First-principles data

Sr₃Pd₁₃Sb₂ (P4/mmm)
functional: r2SCAN
magnetic moment per atom: 0.00 μB per atom

Al₂SeS₂ (R3̄m)
functional: r2SCAN+rVV10
magnetic moment per atom: 0.00 μB per atom